Q: What does transition-state theory on ωB97M-V//r2SCAN+rVV10 give for the reaction C6H4N3* + H2O → benzotriazole + OH* at a full inhibitor layer of benzotriazole (bound by benzotriazole + OH* → C6H4N3* + H2O; 2.1 per nm²) on non-crystalline SiO₂ with 4.1 surface OH groups per square nanometer (surface cell area 1.45 nm², p = 10 Pa) (remark: r2SCAN+rVV10 missed its lab check on layers' densities and losses; a higher saddle may lie on the way; one patch of a glass that a learned potential made; the slab has a lower form)?
A: The Arrhenius activation energy of the reaction from the adsorbed state (250 °C) is 0.68 eV, the log10 of the rate constant of the reaction from the adsorbed state in s⁻¹ (250 °C) is 6.1, the log10 of the reverse rate constant in s⁻¹ (250 °C) is 1.4 and the log10 of the reaction probability per collision (250 °C) is -5.0.

Task: estimate the transition-state theory on optB88-vdW//r2SCAN+rVV10 result for the reaction [C4H10O3P]H* + Mo(NtBu)2(NMe2)2 → [C4H10O3P]Mo(NtBu)2(NMe2)* + HNMe2 (Mo(NtBu)2(NMe2)2 = bis(tert-butylimido)bis(dimethylamido)molybdenum) at a full inhibitor layer of butylphosphonic acid (bound by BuPO3H2 → PC4H10O3* + ½ H2; 5.4 per nm²) on W (110), bare (surface cell area 1.48 nm², p = 10 Pa) (remark: not checked against measurements; from a constrained structure, not a true saddle; with estimated vibrations).
Answer: Arrhenius activation energy of the reaction from the adsorbed state (250 °C) 5.53 eV, log10 of the rate constant of the reaction from the adsorbed state in s⁻¹ (250 °C) -44.0 and log10 of the reaction probability per collision (250 °C) -55.4

Task: estimate the transition-state theory on r2SCAN+rVV10 result for the reaction Ru(dmbd)(CO)3 → Ru(dmbd)(CO)2* + CO (Ru(dmbd)(CO)3 = tricarbonyl(2,3-dimethylbutadiene)ruthenium) on a-Si₃N₄ slab terminated by NH₂ (4.3 nm⁻²) and NH (4.3 nm⁻²) (surface cell area 1.16 nm², p = 10 Pa) (remark: this method missed its lab check on sticking probabilities; its edge-sharing tetrahedra may be unusually reactive; one patch of a glass that a learned potential made; the slab has a lower form).
Answer: Arrhenius activation energy of the reaction from the adsorbed state (250 °C) 1.75 eV, log10 of the prefactor of the reaction from the adsorbed state in s⁻¹ (250 °C) 13.6, log10 of the rate constant of the reaction from the adsorbed state in s⁻¹ (250 °C) -3.2, log10 of the reverse rate constant in s⁻¹ (250 °C) 4.1 and log10 of the reaction probability per collision (250 °C) -14.6